crystal, symmetry, system, method, remark, result
polar orthorhombic (Pca21) ZrO2 with Ce on 6.25% of the cation sites, -, "(111) film at +3% biaxial strain, one quasi-random Zr30Ce2O64 cell, single domain, axis 1 the long one and 3 along the polarization as counted from fluorite", GGA-PBEsol, not checked against measurements, "piezoelectric constant d33,f of a clamped film (along its normal) 2.75 pm/V"
ZnInGaO4, #160, In-site Ti, r2SCAN with HSE06 band edges + a polaron self-interaction correction, less sure for a partly filled d or f shell; the host's gap may be too narrow; this method missed its lab check, transition level above valence band (+1/0) 2.82 eV; transition level below conduction band (+1/0) 0.20 eV
Si-I, -, "substitutional Au impurity paired with H at an interstitial site, charge +1, spin 1/2, about C1 symmetry, nucleus: Si with 4 Si at 2.34 to 2.36 Å, 6.05 Å from the atom with the most spin", HSE, the isotropic part lacks core polarization, principal ²⁹Si hyperfine value (smallest in size) -10.5 MHz; principal ²⁹Si hyperfine value (middle in size) -11.3 MHz; principal ²⁹Si hyperfine value (largest in size) -25.4 MHz
perovskite NdScO3, -, "stress-free, space group Pnma, pseudocubic axes a ≤ b ≤ c, single domain at 0 K and fixed strain", r2SCAN+rVV10 with PBEsol's Born charges and ε∞, -, static permittivity along a 23.9; static permittivity along b 24.0; static permittivity along c 24.0
amorphous In-Ga oxide (In:Ga = 1:1), -, "Ga atom (with a share of the trapped electrons; neighbours O at 1.86, 1.88 and 1.89 Å; nearest metal Ga at 2.45 Å; 1.58 Å from the defect) at an O vacancy (charge 0; the missing O was bonded to 1 In and 2 Ga; nearest metals Ga at 1.4 Å, Ga at 1.6 Å, In at 2.6 Å, In at 3.8 Å and In at 3.9 Å)", r²SCAN, a learned potential made the glass, gain of s electrons in the atom's sphere (relative to the same atom without the defect) 0.06
planar-constrained hexagonal h-Al0.83Sc0.17N with 8.33% of the cations replaced by La, -, "stress-free, one quasi-random Al36Sc8La4N48 cell", LDA, the same calculation in HSE06 missed its lab check, calculated band gap (counting any defect levels) 1.57 eV
pristine RuAl(110), -, "surface Ru atom (bonded to 6 Al and 4 Ru, and to 2 C of the adsorbate; 0.2 Å above the adsorbate-free surface's top heavy atom; one of 2 alike) beside intact adsorbed (benzene)(1,3-cyclohexadiene)ruthenium, coverage 1.00 per nm²", r2SCAN ΔSCF on r2SCAN+rVV10 geometries, "its lab check passed, but had no case like this; partly dissociated, with a bond stretched by over 18%; at best metastable, as a reacted form is lower", core-level Ru 3d5/2 binding-energy shift (relative to the substrate's own line) 0.49 eV; initial-state part of the Ru 3d5/2 shift (relative to the substrate's own line) 0.46 eV; final-state (screening) part of the Ru 3d5/2 shift (relative to the substrate's own line) 0.03 eV
Σ37 (743)[-111] symmetric tilt grain boundary in CsCl-type NiAl, -, -, LAK + Landauer transport, the same calculation in r2SCAN missed its lab check on pure metals' clean boundaries; a lower structure may exist; may depend on the cell's size, specific resistance 0.462 fΩ m²; mean electron reflection probability 32.5 %; Landauer conductance per area 0.7049 ×10¹⁵ S/m²